the aqueous oxidation of the Ge-Si bond of Ge(OH)F2-SiH3 (a cluster model of SiGe) by H2O2, 3 further explicit waters, etchant at 1 mol/L, multistep oxidation
functional: LC-ωPBE-D3(BJ)/SMD//B3LYP-D4
remark: this method missed its lab check
Gibbs energy of the fourth intermediate relative to the separated reactants (with the bond broken and nothing in its place, 25 °C): -20.6 kJ/mol
Gibbs energy of the fifth transition state relative to the separated reactants (Ge-O forms, O-O breaks and 3 H transfers, 25 °C): 87.0 kJ/mol
relative free energy of the product complex (PC) at 25 °C, with the sum of the isolated reactants set to zero: -425.1 kJ mol⁻¹

hydrolysis of the Si–N bond in the silicon nitride cluster model Si(NHSiH3)(NH2)2-NHSiH3 by water in aqueous solution, in neat water with 3 additional explicit waters, associative route
functional: r2SCAN-D4/SMD//B3LYP-D4
remark: this method missed its lab check
free energy of the adduct INT4 relative to the isolated reactants at 25 °C: 4.8 kJ mol⁻¹
Gibbs energy change from the separated reactants to the fifth intermediate (adduct) at 25 °C: 9.3 kJ mol⁻¹

F⁻-assisted hydrolysis of the Si–O bond in Si(OSiH3)2F-OSiH3 (SiO2 cluster model) in aqueous solution, with 3 extra explicit water molecules and 1 M etchant, via an associative route
functional: ωB97M-V/C-PCM//B3LYP-D4
remark: this method missed its lab check
free energy of the adduct INT4 relative to the isolated reactants at 25 °C: 40.0 kJ mol⁻¹
ΔG‡ of TS4 (Si–O bond scission) measured from the separated reactants at 25 °C: 44.8 kJ mol⁻¹

B–N bond cleavage in B(NH2)2–NHB(NH2)2 (cluster model of BN) by aqueous HF with H3O⁺, 3 extra explicit H2O, [preassociated etchant] = 1 M, associative mechanism
functional: ωB97M-V/C-PCM//B3LYP-D4
remark: this method missed its lab check
free energy of the adduct INT4 relative to the isolated reactants at 25 °C: -89.2 kJ mol⁻¹
Gibbs energy at 25 °C of the fifth transition state, in which the boron–nitrogen bond breaks, measured from the separate reactants: -38.2 kJ mol⁻¹
relative free energy of the product complex (PC) at 25 °C, with the sum of the isolated reactants set to zero: -147.1 kJ mol⁻¹

neutral Si–O bond hydrolysis in Si(OSiH3)2F–OSiH3 (SiO2 cluster model) in water, in neat water with 3 additional explicit waters, associative route
functional: LC-ωPBE-D3(BJ)/SMD//B3LYP-D4
remark: this method missed its lab check
free energy of the adduct INT4 relative to the isolated reactants at 25 °C: 49.6 kJ mol⁻¹